DFT results

crystal & space group & case & method & lowest zone-centre optic mode frequency (negative when imaginary) [cm-1] \\
\hline
hexagonal GST225 & - & - & rVV10 & -58.80 \\
AlAg$_3$ & Pm-3m & - & PET-OMat-S (machine-learned potential) & 86.98 \\
ZrSeTe & - & nanosheet, cell parameters taken from MoSeTe & DFT (PBE) & 51.09 \\
SiGe & P3m1 & +3.6% uniaxial strain along [11-20], other dimensions held & PET-OMat-S (machine-learned potential) & 57.46 \\
In5N4As & Imm2 & - & PET-MAD-S 1.6 (machine-learned potential) & 61.75 \\
ordered Hf$_{0.5}$Zr$_{0.5}$O$_2$ & P-4m2 & uniaxial strain ε = -0.5% along [001] & PET-OMAD-S (machine-learned potential) & 102.1 \\
C15 HfZn$_2$ & Fd-3m & - & DFT (PBEsol) & 91.31 \\
2H-zinc(II) sulfide & - & - & PET-OMAD-S (machine-learned potential) & 71.17 \\